Calculated properties

[RPBE on r2SCAN geometries] V2N (P-31m), Be migration by the interstitial mechanism (remark: not checked against measurements): in-plane migration barrier, (001) plane = 1.72 eV, 3D migration barrier = 2.08 eV, solution energy at the highest saddle point, relative to bulk Be = 4.24 eV
[RPBE on r2SCAN geometries] Ni3Si (Pm-3m), Sn migration by the vacancy mechanism, starting from Sn on Ni's site and a vacancy of Ni, whose lowest pair has Sn moved to Si's site (remark: not checked against measurements; an upper bound; activation energies built on it missed their lab check): 3D migration barrier = 1.16 eV, highest transition-state energy among the impurity hops, referenced to the ground-state impurity–vacancy complex = 0.56 eV
[DFT-PBEsol] diffusion of the pair of substitutional S and a vacancy on Al sites in bulk Al3Sc (remark: the same calculation in r2SCAN missed its lab check): diffusion barrier = 1.35 eV
[DFT-r2SCAN] TaN (tantalum nitride) (P-62m), Fe diffusing interstitially (remark: not checked against measurements; a lower path may be missing): activation energy for migration in the [001] direction = 1.61 eV, upper bound on the migration barrier for three-dimensional diffusion = 2.41 eV